Relaxed structures from a DFT study of these cases:
- Ca on Ga's site with added H near the interface of Si3N4 on the polar faces of GaN
- Ca on Ga's site near the interface of Si3N4 on the polar faces of GaN

They can include metastable forms and reference structures, such as a clean host or a free molecule. Learned potentials proposed many of the starting structures, and made any amorphous part.

A periodic cell (CaGa74H21N146Si50, net moment 1 μB), relaxed in HSE06:
292
Lattice="11.4786 0 0 -0.4415 11.4701 0 -0.2932 -0.2245 23.9293" pbc="T T T"
H 7.241 10.321 0.015
N 10.162 1.233 0.439
N 0.03 6.63 0.534
N 9.185 4.405 0.675
N 1.688 0.432 0.849
N 6.992 1.97 0.803
N 3.839 2.716 0.831
N 0.764 3.567 0.826
N 6.131 4.983 0.754
N 2.167 8.86 0.824
N 10.539 9.638 0.781
N 4.304 11.091 0.771
N 3.059 5.777 0.866
N 8.308 7.357 0.917
N 5.262 8.079 0.88
N 7.417 10.409 1.003
Ga 8.737 2.505 1.24
Ga 0.408 1.684 1.346
Ga 10.136 7.843 1.343
Ga 9.233 10.973 1.31
Ga 6.526 0.278 1.438
Ga 3.377 0.904 1.444
Ga 5.69 3.177 1.4
Ga 10.952 4.875 1.404
Ga 7.846 5.562 1.444
Ga 4.753 6.263 1.407
Ga 1.785 7.031 1.351
Ga 0.841 10.183 1.385
Ga 2.583 4.087 1.457
Ga 6.996 8.615 1.535
Ga 3.918 9.339 1.482
N 0.359 1.751 3.318
N 8.793 2.516 3.256
N 10.967 4.833 3.323
N 1.696 7.091 3.332
N 10.107 7.85 3.305
N 9.219 10.942 3.294
N 6.526 0.205 3.389
N 3.477 0.954 3.392
N 5.653 3.267 3.36
N 2.571 4.006 3.399
N 7.873 5.551 3.363
N 4.816 6.321 3.376
N 6.997 8.613 3.437
N 3.913 9.368 3.399
N 0.815 10.125 3.359
Ga 7.01 2.003 3.944
Ga 1.684 0.46 3.968
Ga 10.094 1.256 3.957
Ga 3.901 2.739 4.019
Ga 0.805 3.515 3.989
Ga 9.212 4.278 3.97
Ga 6.102 5.035 4.011
Ga 3.025 5.811 3.973
Ga -0.044 6.599 3.996
Ga 8.344 7.337 3.993
Ga 5.229 8.086 4.048
Ga 2.127 8.859 4.006
Ga 10.534 9.647 3.973
Ga 7.44 10.426 3.97
Ga 4.338 11.16 4.046
N 1.693 0.476 5.932
N 10.096 1.256 5.918
N 7.008 1.993 5.921
N 0.813 3.514 5.945
N 9.217 4.288 5.923
N 3.025 5.809 5.939
N -0.049 6.574 5.929
N 8.326 7.344 5.923
N 2.144 8.868 5.944
N 7.427 10.414 5.92
N 3.906 2.75 5.968
N 6.114 5.036 5.952
N 5.231 8.098 5.983
N 10.529 9.653 5.952
N 4.337 11.162 5.991
Ga 9.191 10.941 6.479
Ga 6.55 0.216 6.578
Ga 3.446 0.975 6.614
Ga 0.387 1.736 6.607
Ga 8.761 2.511 6.564
Ga 5.673 3.252 6.583
Ga 2.581 4.031 6.592
Ga 10.987 4.794 6.586
Ga 7.88 5.561 6.556
Ga 4.784 6.303 6.593
Ga 1.713 7.09 6.588
Ga 10.095 7.838 6.574
Ga 7.007 8.623 6.564
Ga 3.897 9.37 6.61
Ga 0.851 10.165 6.609
N 8.959 11.158 8.421
N 6.527 0.217 8.548
N 8.744 2.527 8.524
N 5.67 3.246 8.536
N 11.007 4.76 8.54
N 7.854 5.546 8.495
N 4.79 6.29 8.543
N 1.72 7.094 8.534
N 10.066 7.727 8.457
N 7.014 8.625 8.519
N 0.996 10.204 8.514
N 3.478 1.005 8.569
N 0.4 1.721 8.591
N 2.587 4.028 8.553
N 3.936 9.351 8.551
Ga 9.21 4.331 9.126
Ga -0.058 6.585 9.127
Ga 8.343 7.318 9.117
Ga 5.249 8.072 9.146
Ga 10.096 1.339 9.219
Ga 6.985 1.996 9.188
Ga 3.91 2.772 9.217
Ga 0.853 3.514 9.239
Ga 6.12 5.017 9.159
Ga 3.012 5.812 9.2
Ga 2.161 8.874 9.213
Ga 7.341 10.391 9.22
Ga 4.301 11.144 9.175
Ga 1.757 0.447 9.274
Ca 10.489 9.73 9.37
N 8.37 7.394 11.045
N 10.07 1.243 11.142
N 9.207 4.347 11.052
N 6.15 4.993 11.111
N 3.008 5.816 11.149
N -0.063 6.662 11.063
N 5.26 8.051 11.085
N 4.294 11.097 11.113
N 7 1.968 11.155
N 3.908 2.773 11.174
N 0.837 3.539 11.233
N 2.141 8.855 11.19
N 7.456 10.401 11.175
N 1.738 0.438 11.267
Ga 6.486 0.164 11.727
Ga 8.779 2.572 11.704
Ga 10.97 4.885 11.651
Ga 7.882 5.633 11.72
Ga 4.802 6.255 11.713
Ga 7.014 8.584 11.723
N 10.564 9.791 11.667
Ga 0.372 1.717 11.846
Ga 5.676 3.229 11.782
Ga 1.674 7.072 11.82
Ga 10.106 7.922 11.821
Ga 3.933 9.281 11.751
Ga 3.506 0.976 11.856
Ga 2.61 4.065 11.926
Ga 9.143 11.021 11.998
Ga 0.939 10.125 12.101
H 3.792 1.131 13.448
H 0.214 1.526 13.389
N 6.117 0.011 13.559
N 8.948 2.937 13.557
N 10.81 5.172 13.592
N 8.075 5.743 13.639
N 5.016 6.087 13.609
N 6.991 8.254 13.609
N 9.987 7.75 13.695
N 2.95 4.271 13.807
N 1.399 7.133 13.752
N 4.067 8.662 13.751
N 5.58 3.13 13.874
N 9.021 0.007 13.983
H -0.009 4.497 14
N 1.62 9.821 14.007
H 6.547 3.383 14.101
Si 9.163 4.557 14.081
H 4.27 9.596 14.135
Si 8.393 7.376 14.181
Si 5.497 7.594 14.203
Si -0.209 6.802 14.294
Si 4.553 4.638 14.365
H 0.463 2.638 14.481
Si 2.396 8.327 14.501
H 9.319 10.979 14.529
Si 5.591 1.335 14.584
Si 6.953 11.189 14.649
Si 8.831 1.723 14.741
N 0.564 3.383 15.173
N 7.247 1.381 15.305
Si 2.183 3.901 15.281
Si 0.912 10.588 15.283
N 1.525 0.796 15.523
N 9.216 4.311 15.748
N 10.683 10.636 15.691
N 4.658 0.454 15.91
N 10.105 1.83 15.924
N 3.377 2.731 15.85
N 5.692 7.637 15.914
N 8.459 7.827 15.883
N 6.587 10.165 15.938
N -0.383 6.761 16.039
N 4.704 4.822 16.096
Si 10.625 3.451 16.184
N 2.808 8.026 16.189
Si -0.095 0.794 16.293
Si 3.027 1.171 16.288
H 9.043 5.094 16.363
N 1.953 5.241 16.415
Si 7.035 8.576 16.449
Si 9.808 7.564 16.911
Si 4.381 7.918 16.914
N 1.292 10.02 16.921
Si 5.27 10.857 16.928
Si 4.537 3.331 16.99
H 6.41 2.035 17.067
Si 3.449 5.386 17.212
Si 0.498 5.733 17.174
Si -0.362 10.187 17.312
N 4.248 9.568 17.534
N 11.073 4.2 17.627
Si 2.515 9.151 17.613
N 5.688 2.342 17.723
H 6.816 6.043 17.85
N 2.592 1.35 17.931
N 10.304 8.9 17.945
N -0.143 0.305 18.013
N 9.406 6.417 18.106
N 4.07 6.687 18.112
N 6.846 0.111 18.18
N 3.504 3.994 18.209
N 7.081 8.76 18.161
H 2.042 0.611 18.34
N 0.609 6.734 18.603
H 8.739 2.135 18.687
Si 7.933 5.983 18.807
Si 2.679 2.721 18.943
Si 7.368 10.352 18.883
N 9.65 2.199 19.13
Si 10.064 3.88 19.061
Si 5.903 1.268 19.156
N 8.358 4.417 19.346
N 2.116 8.834 19.344
Si 10.366 0.675 19.427
Si 10.572 6.503 19.389
N 8.979 10.662 19.503
Si 10.11 9.288 19.643
Si 6.504 8.116 19.724
Si 4.281 6.267 19.831
Si 1.609 7.255 19.948
N 4.98 -0.078 19.955
N 1.307 3.023 19.97
N 3.823 2.281 20.12
N 10.934 4.966 20.086
N 5.432 4.893 20.179
N 2.571 5.851 20.279
N 7.5 6.852 20.255
N 9.9 7.766 20.326
N 4.898 7.916 20.278
N 6.641 9.745 20.32
N 6.401 2.469 20.367
Si 7.113 4.035 20.44
N 2.142 0.311 20.505
Si 1.131 4.65 20.615
N -0.023 9.882 20.59
Si 1.722 10.055 20.579
Si 3.775 0.722 20.8
Si 4.9 3.354 20.757
Si 4.786 9.732 20.803
N 10.995 0.926 21.14
Si 1.135 1.593 21.052
H -0.379 10.695 21.104
Si 8.693 7.366 21.472
H 0.156 8.216 21.502
N 0.7 7.356 21.554
N 3.144 9.882 21.671
Si 7.265 10.086 21.915
N 8.373 0.273 22.149
N 7.365 4.295 22.173
N 0.777 4.824 22.322
N 8.201 8.736 22.323
N 4.518 3.627 22.411
N 9.546 6.019 22.36
N 5.534 10.144 22.401
H 7.569 0.819 22.474
N 4.076 0.934 22.473
Si 9.809 1.252 22.502
N 1.677 2.296 22.535
N 10.123 3.026 22.519
H 5.491 6.113 22.554
Si -0.167 6.228 22.642
Si 8.971 4.39 22.832
Si 5.786 4.716 22.933
Si 3.428 2.401 23.041
Si 0.38 3.347 23.036
Si 4.056 10.825 22.953
H 1.929 8.641 23.734
H 10.175 9.397 23.692
H 7.97 7.29 23.837
H 5.001 7.904 23.791

A periodic cell (CaGa74H21N146Si50, net moment 1 μB), relaxed in HSE06:
292
Lattice="11.4786 0 0 -0.4415 11.4701 0 -0.2932 -0.2245 23.9293" pbc="T T T"
H 7.241 10.309 0.013
N 10.162 1.232 0.436
N 0.03 6.629 0.532
N 9.184 4.405 0.675
N 1.688 0.431 0.841
N 6.993 1.966 0.798
N 3.84 2.715 0.832
N 0.764 3.566 0.826
N 6.132 4.98 0.757
N 2.168 8.858 0.824
N 10.539 9.636 0.778
N 4.304 11.09 0.771
N 3.059 5.774 0.864
N 8.307 7.356 0.918
N 5.263 8.077 0.883
N 7.418 10.405 1
Ga 8.736 2.5 1.249
Ga 10.135 7.842 1.347
Ga 9.233 10.969 1.315
Ga 6.53 0.274 1.445
Ga 3.374 0.901 1.448
Ga 0.407 1.679 1.351
Ga 5.693 3.171 1.406
Ga 10.951 4.872 1.408
Ga 4.752 6.261 1.411
Ga 1.786 7.028 1.354
Ga 0.841 10.182 1.386
Ga 2.584 4.085 1.462
Ga 7.847 5.561 1.45
Ga 6.997 8.614 1.544
Ga 3.918 9.337 1.484
N 0.356 1.742 3.32
N 8.795 2.506 3.259
N 10.967 4.826 3.324
N 1.696 7.085 3.332
N 10.107 7.844 3.304
N 9.22 10.937 3.289
N 6.53 0.198 3.392
N 3.477 0.947 3.394
N 5.654 3.259 3.363
N 2.57 4 3.401
N 7.874 5.545 3.366
N 4.816 6.315 3.378
N 6.999 8.611 3.443
N 3.913 9.363 3.4
N 0.815 10.12 3.354
Ga 1.682 0.452 3.974
Ga 10.092 1.239 3.978
Ga 7.013 1.994 3.954
Ga 3.901 2.732 4.021
Ga 0.803 3.505 3.991
Ga 9.211 4.267 3.974
Ga 6.102 5.028 4.013
Ga 3.025 5.805 3.975
Ga -0.046 6.595 3.998
Ga 8.346 7.333 3.999
Ga 2.125 8.857 4.006
Ga 10.531 9.646 3.982
Ga 7.451 10.424 3.992
Ga 5.231 8.082 4.051
Ga 4.342 11.155 4.05
N 1.69 0.465 5.935
N 10.093 1.235 5.929
N 7.008 1.984 5.927
N 0.812 3.502 5.946
N 9.215 4.275 5.925
N 3.026 5.799 5.94
N -0.05 6.563 5.932
N 8.327 7.336 5.928
N 2.143 8.861 5.944
N 10.527 9.643 5.938
N 7.437 10.409 5.931
N 3.904 2.74 5.97
N 6.113 5.027 5.953
N 5.229 8.091 5.984
N 4.338 11.156 5.993
Ga 6.557 0.204 6.592
Ga 3.442 0.963 6.613
Ga 0.377 1.72 6.611
Ga 8.765 2.492 6.579
Ga 5.673 3.24 6.583
Ga 2.578 4.02 6.589
Ga 10.984 4.781 6.578
Ga 7.881 5.551 6.552
Ga 4.785 6.297 6.59
Ga 1.714 7.083 6.579
Ga 10.1 7.846 6.571
Ga 7.009 8.625 6.564
Ga 3.896 9.365 6.605
Ga 0.831 10.15 6.606
Ga 9.196 10.923 6.593
N 8.744 2.53 8.537
N 5.664 3.238 8.538
N 11.006 4.743 8.537
N 7.851 5.541 8.494
N 4.789 6.285 8.543
N 1.725 7.084 8.531
N 10.073 7.712 8.459
N 7.009 8.63 8.519
N 0.99 10.184 8.512
N 9.081 11.03 8.49
N 6.511 0.207 8.559
N 3.464 0.994 8.573
N 0.385 1.708 8.597
N 2.58 4.019 8.553
N 3.934 9.344 8.55
Ga 9.204 4.312 9.112
Ga 6.119 5.008 9.146
Ga -0.053 6.559 9.091
Ga 8.333 7.322 9.075
Ga 5.258 8.074 9.128
Ga 1.737 0.434 9.246
Ga 10.054 1.24 9.169
Ga 6.989 1.981 9.172
Ga 3.904 2.76 9.204
Ga 0.842 3.487 9.223
Ga 3.014 5.8 9.188
Ga 2.166 8.867 9.193
Ga 7.423 10.428 9.165
Ga 4.307 11.142 9.161
Ca 10.536 9.663 9.46
N -0.048 6.639 11.043
N 8.352 7.385 11.02
N 10.064 1.214 11.144
N 9.208 4.345 11.052
N 6.144 4.984 11.108
N 3.008 5.806 11.145
N 5.256 8.042 11.076
N 4.28 11.089 11.111
N 6.996 1.963 11.153
N 3.898 2.76 11.169
N 0.837 3.518 11.234
N 2.131 8.848 11.191
N 7.45 10.401 11.177
N 1.709 0.402 11.269
Ga 10.977 4.855 11.635
Ga 6.473 0.16 11.711
Ga 8.777 2.566 11.687
Ga 7.871 5.618 11.7
Ga 4.802 6.25 11.704
Ga 7.003 8.593 11.696
Ga 3.938 9.274 11.728
Ga 3.494 0.966 11.843
Ga 0.355 1.702 11.841
Ga 5.669 3.216 11.768
Ga 1.686 7.061 11.809
Ga 10.075 7.793 11.762
Ga 2.609 4.054 11.918
N 10.541 9.743 11.901
Ga 9.06 11.066 12.042
Ga 1.016 10.127 12.164
H 3.763 1.123 13.44
H 0.21 1.52 13.39
N 8.947 2.956 13.549
N 6.112 0.03 13.555
N 10.817 5.203 13.582
N 8.11 5.785 13.624
N 5.028 6.093 13.604
N 9.998 7.786 13.641
N 6.985 8.276 13.594
N 1.409 7.154 13.744
N 4.071 8.669 13.746
N 2.947 4.286 13.801
N 5.569 3.136 13.869
N 9.014 0.024 13.997
H 0.001 4.532 14.002
N 1.637 9.833 14.03
H 6.539 3.383 14.092
Si 9.174 4.575 14.071
H 4.279 9.606 14.118
Si 8.379 7.417 14.168
Si 5.498 7.602 14.196
Si -0.185 6.821 14.286
Si 4.551 4.646 14.36
H 0.458 2.653 14.464
Si 2.415 8.334 14.506
H 9.314 11.001 14.546
Si 5.58 1.35 14.581
Si 8.822 1.751 14.744
Si 6.94 11.212 14.652
N 0.559 3.4 15.156
N 7.239 1.403 15.304
Si 2.181 3.913 15.273
Si 0.916 10.603 15.299
N 1.522 0.811 15.526
N 9.219 4.329 15.737
N 10.686 10.644 15.692
N 3.372 2.743 15.845
N 4.652 0.465 15.909
N 10.103 1.844 15.921
N 5.699 7.65 15.908
N 8.471 7.869 15.861
N 6.582 10.183 15.935
N -0.387 6.786 16.022
N 4.7 4.834 16.091
Si 10.625 3.464 16.176
N 2.814 8.033 16.189
Si -0.1 0.807 16.295
Si 3.025 1.185 16.29
H 9.045 5.107 16.357
N 1.948 5.256 16.405
Si 7.036 8.597 16.445
Si 9.808 7.586 16.907
Si 4.388 7.927 16.913
N 1.295 10.028 16.927
Si 5.266 10.871 16.931
Si 4.533 3.344 16.987
H 6.408 2.051 17.066
Si 3.444 5.397 17.207
Si 0.495 5.748 17.167
Si -0.36 10.201 17.319
N 4.25 9.576 17.532
N 11.071 4.215 17.616
Si 2.519 9.157 17.618
N 5.682 2.354 17.72
H 6.817 6.052 17.839
N 2.59 1.363 17.93
N 10.302 8.914 17.944
N -0.145 0.319 18.012
N 9.404 6.431 18.091
N 4.071 6.696 18.107
N 6.843 0.124 18.178
N 3.496 4.006 18.203
N 7.085 8.772 18.155
H 2.052 0.619 18.346
N 0.606 6.749 18.591
H 8.726 2.148 18.714
Si 7.932 5.992 18.799
Si 2.678 2.732 18.944
Si 7.366 10.365 18.882
N 9.652 2.211 19.123
Si 10.063 3.89 19.056
Si 5.896 1.281 19.156
N 8.358 4.428 19.338
N 2.116 8.84 19.343
Si 10.365 0.687 19.43
Si 10.571 6.514 19.38
N 8.977 10.675 19.499
Si 10.106 9.298 19.646
Si 6.504 8.126 19.722
Si 4.281 6.274 19.829
N 4.978 -0.07 19.95
Si 1.606 7.262 19.946
N 1.307 3.03 19.968
N 3.83 2.287 20.112
N 10.936 4.978 20.075
N 5.43 4.901 20.174
N 7.5 6.859 20.246
N 2.568 5.858 20.271
N 9.896 7.773 20.319
N 4.898 7.924 20.271
N 6.64 9.754 20.316
N 6.404 2.48 20.362
Si 7.113 4.047 20.439
N 2.141 0.318 20.5
Si 1.13 4.656 20.615
N -0.024 9.89 20.587
Si 1.722 10.062 20.58
Si 3.775 0.728 20.799
Si 4.902 3.362 20.758
Si 4.784 9.741 20.802
N 10.995 0.932 21.139
Si 1.134 1.599 21.053
H -0.379 10.705 21.101
N 0.696 7.359 21.547
Si 8.692 7.369 21.47
H 0.152 8.22 21.499
N 3.143 9.889 21.667
Si 7.264 10.094 21.914
N 8.371 0.28 22.145
N 7.365 4.303 22.171
N 0.774 4.828 22.319
N 8.2 8.742 22.313
N 4.518 3.631 22.41
N 9.545 6.023 22.354
N 5.532 10.15 22.396
H 7.571 0.822 22.486
N 4.076 0.938 22.47
Si 9.808 1.255 22.51
N 1.679 2.303 22.532
N 10.124 3.03 22.516
H 5.49 6.113 22.557
Si -0.169 6.231 22.645
Si 8.971 4.392 22.835
Si 5.787 4.718 22.94
Si 3.429 2.404 23.044
Si 0.38 3.35 23.038
Si 4.056 10.83 22.956
H 1.931 8.638 23.734
H 10.176 9.396 23.69
H 7.966 7.284 23.838
H 5.005 7.9 23.795

A periodic cell (CaGa74H21N146Si50, charge +1), relaxed in HSE06:
292
Lattice="11.4786 0 0 -0.4415 11.4701 0 -0.2932 -0.2245 23.9293" pbc="T T T"
H 7.231 10.322 0.008
N 10.161 1.232 0.434
N 0.028 6.632 0.529
N 9.182 4.406 0.672
N 6.127 4.985 0.749
N 6.989 1.971 0.791
N 3.838 2.719 0.829
N 0.759 3.57 0.825
N 2.168 8.864 0.812
N 10.537 9.64 0.767
N 4.301 11.094 0.768
N 1.684 0.446 0.902
N 3.052 5.777 0.908
N 8.302 7.359 0.909
N 5.259 8.081 0.872
N 7.414 10.41 0.994
Ga 8.73 2.506 1.25
Ga 10.126 7.847 1.344
Ga 9.227 10.972 1.314
Ga 6.532 0.279 1.447
Ga 0.376 1.704 1.363
Ga 5.696 3.179 1.408
Ga 10.943 4.878 1.409
Ga 7.846 5.565 1.446
Ga 4.773 6.271 1.413
Ga 1.763 7.048 1.36
Ga 0.83 10.165 1.385
Ga 3.403 0.911 1.459
Ga 2.571 4.063 1.468
Ga 6.996 8.62 1.538
Ga 3.92 9.342 1.484
N 0.356 1.749 3.32
N 8.792 2.513 3.253
N 10.966 4.832 3.32
N 1.697 7.092 3.326
N 10.107 7.851 3.296
N 0.816 10.131 3.345
N 9.219 10.943 3.283
N 6.528 0.206 3.388
N 3.475 0.954 3.394
N 5.653 3.266 3.36
N 2.569 4.01 3.4
N 7.872 5.55 3.358
N 4.811 6.32 3.37
N 6.996 8.616 3.433
N 3.913 9.37 3.394
Ga 1.681 0.461 3.982
Ga 10.085 1.245 3.979
Ga 7.013 2 3.96
Ga 3.905 2.741 4.029
Ga 0.798 3.516 3.999
Ga 9.208 4.275 3.978
Ga 6.105 5.034 4.016
Ga 3.025 5.814 3.987
Ga -0.051 6.6 3.997
Ga 8.342 7.339 3.995
Ga 2.13 8.865 4.009
Ga 10.526 9.652 3.983
Ga 7.448 10.428 3.99
Ga 5.233 8.092 4.053
Ga 4.346 11.159 4.056
N 1.693 0.476 5.93
N 10.096 1.249 5.92
N 7.008 1.993 5.925
N 0.815 3.511 5.946
N 9.216 4.287 5.923
N 3.027 5.808 5.942
N -0.045 6.569 5.922
N 8.325 7.343 5.916
N 2.145 8.867 5.938
N 10.531 9.652 5.936
N 7.435 10.415 5.923
N 3.904 2.75 5.97
N 6.113 5.037 5.951
N 5.231 8.098 5.98
N 4.337 11.165 5.991
Ga 6.559 0.211 6.596
Ga 3.444 0.972 6.62
Ga 0.378 1.728 6.617
Ga 8.766 2.503 6.583
Ga 5.677 3.25 6.588
Ga 2.579 4.03 6.598
Ga 10.983 4.793 6.585
Ga 7.884 5.564 6.558
Ga 4.788 6.307 6.598
Ga 1.712 7.092 6.587
Ga 10.097 7.846 6.563
Ga 7.013 8.631 6.568
Ga 3.898 9.372 6.611
Ga 0.839 10.161 6.607
Ga 9.192 10.938 6.586
N 10.069 7.689 8.437
N 8.745 2.546 8.533
N 5.667 3.249 8.54
N 11.009 4.752 8.539
N 7.852 5.554 8.496
N 4.791 6.296 8.548
N 1.724 7.093 8.534
N 7.016 8.635 8.516
N 1.026 10.206 8.502
N 9.065 11.062 8.47
N 6.511 0.216 8.555
N 3.471 1.01 8.574
N 0.392 1.719 8.593
N 2.584 4.03 8.559
N 3.943 9.351 8.55
Ga 9.205 4.323 9.115
Ga 6.123 5.019 9.148
Ga -0.056 6.571 9.113
Ga 8.34 7.332 9.097
Ga 5.267 8.085 9.136
Ga 10.057 1.255 9.172
Ga 6.995 1.988 9.171
Ga 3.91 2.772 9.207
Ga 0.842 3.497 9.228
Ga 3.016 5.813 9.192
Ga 2.174 8.876 9.2
Ga 7.426 10.436 9.165
Ga 4.31 11.152 9.161
Ga 1.745 0.45 9.26
Ca 10.539 9.67 9.391
N 8.371 7.401 11.039
N 10.07 1.248 11.135
N 9.208 4.353 11.053
N 6.153 4.997 11.109
N -0.061 6.664 11.06
N 5.262 8.052 11.085
N 4.289 11.098 11.111
N 7 1.968 11.152
N 3.909 2.776 11.181
N 0.84 3.542 11.236
N 3.013 5.817 11.158
N 2.139 8.855 11.19
N 7.459 10.406 11.163
N 1.739 0.44 11.278
Ga 10.97 4.883 11.632
Ga 6.495 0.155 11.701
Ga 8.784 2.569 11.686
Ga 7.888 5.639 11.693
Ga 4.813 6.26 11.696
Ga 7.018 8.604 11.7
Ga 3.934 9.285 11.728
N 10.562 9.785 11.725
Ga 3.513 0.972 11.838
Ga 0.358 1.716 11.835
Ga 5.688 3.229 11.759
Ga 1.674 7.076 11.803
Ga 10.101 7.915 11.804
Ga 2.61 4.061 11.895
Ga 9.135 11.03 11.967
Ga 0.939 10.131 12.096
H 0.214 1.553 13.388
N 6.115 -0.02 13.541
H 3.868 1.156 13.455
N 8.928 2.941 13.554
N 10.804 5.167 13.584
N 8.073 5.757 13.633
N 5.027 6.08 13.611
N 6.983 8.261 13.603
N 9.979 7.712 13.681
N 2.97 4.282 13.829
N 1.405 7.117 13.756
N 4.062 8.65 13.751
N 5.582 3.128 13.876
N 9.015 0.012 13.981
H -0.021 4.481 13.982
N 1.615 9.803 14.013
H 6.558 3.356 14.096
Si 9.158 4.553 14.074
H 4.268 9.59 14.12
Si 8.375 7.39 14.184
Si 5.495 7.606 14.201
Si -0.208 6.779 14.296
Si 4.598 4.625 14.379
Si 5.571 1.31 14.536
H 0.466 2.65 14.476
Si 2.401 8.322 14.502
H 9.317 10.982 14.512
Si 6.95 11.183 14.635
Si 8.816 1.718 14.728
N 0.556 3.394 15.174
N 7.226 1.374 15.284
Si 2.157 3.934 15.307
Si 0.904 10.579 15.283
N 1.519 0.792 15.512
N 9.21 4.325 15.745
N 10.679 10.631 15.692
N 4.644 0.463 15.894
N 10.094 1.835 15.918
N 3.343 2.758 15.856
N 5.693 7.635 15.914
N 8.46 7.841 15.88
N 6.579 10.166 15.933
N -0.385 6.762 16.039
N 4.719 4.82 16.105
Si 10.61 3.454 16.184
N 2.811 8.022 16.193
Si -0.11 0.793 16.282
Si 3.02 1.168 16.266
H 9.043 5.112 16.355
N 1.954 5.262 16.428
Si 7.031 8.582 16.45
Si 9.806 7.569 16.912
Si 4.385 7.923 16.916
N 1.29 10.022 16.922
Si 5.269 10.868 16.918
Si 4.545 3.335 16.994
H 6.399 2.021 17.052
Si 3.457 5.394 17.221
Si 0.487 5.74 17.183
Si -0.364 10.19 17.315
N 4.241 9.576 17.523
N 11.07 4.202 17.627
Si 2.512 9.153 17.616
N 5.678 2.325 17.713
H 6.819 6.042 17.846
N 2.583 1.36 17.912
N 10.304 8.902 17.947
N -0.142 0.311 18.009
N 9.407 6.421 18.106
N 4.079 6.692 18.116
N 6.842 0.112 18.176
N 3.501 3.99 18.201
N 7.076 8.761 18.161
H 1.969 0.644 18.276
N 0.607 6.738 18.607
H 8.735 2.139 18.693
Si 7.933 5.985 18.806
Si 2.677 2.717 18.944
Si 7.365 10.354 18.881
N 9.649 2.201 19.128
Si 10.063 3.881 19.063
Si 5.898 1.263 19.158
N 8.361 4.42 19.347
N 2.119 8.833 19.343
Si 10.362 0.677 19.424
Si 10.57 6.507 19.394
N 8.977 10.665 19.497
Si 10.107 9.29 19.645
Si 6.505 8.119 19.727
Si 4.287 6.272 19.837
N 4.979 -0.083 19.953
N 1.315 3.023 19.977
Si 1.61 7.256 19.951
N 3.834 2.274 20.104
N 10.943 4.968 20.085
N 5.43 4.893 20.172
N 2.573 5.85 20.275
N 7.499 6.852 20.254
N 9.899 7.769 20.33
N 4.899 7.919 20.28
N 6.641 9.748 20.32
N 6.402 2.471 20.359
Si 7.115 4.035 20.439
N 2.141 0.314 20.493
Si 1.139 4.652 20.617
N -0.022 9.883 20.586
Si 1.721 10.057 20.574
Si 3.774 0.717 20.796
Si 4.9 3.354 20.752
Si 4.786 9.732 20.805
N 10.992 0.925 21.138
Si 1.13 1.588 21.051
H -0.38 10.697 21.099
Si 8.691 7.367 21.474
H 0.158 8.215 21.503
N 0.702 7.354 21.553
N 3.14 9.886 21.668
Si 7.266 10.089 21.916
N 8.369 0.276 22.147
N 7.362 4.295 22.171
N 0.785 4.822 22.326
N 8.201 8.738 22.32
N 4.509 3.63 22.405
N 9.547 6.015 22.354
N 5.532 10.144 22.4
H 7.567 0.818 22.486
N 4.072 0.934 22.468
Si 9.805 1.252 22.503
N 1.669 2.281 22.544
N 10.123 3.028 22.514
H 5.483 6.11 22.548
Si -0.169 6.228 22.643
Si 8.968 4.39 22.834
Si 5.785 4.716 22.931
Si 3.429 2.399 23.04
Si 0.371 3.343 23.035
Si 4.057 10.827 22.953
H 1.931 8.639 23.722
H 10.165 9.396 23.679
H 7.96 7.293 23.83
H 5.003 7.908 23.784
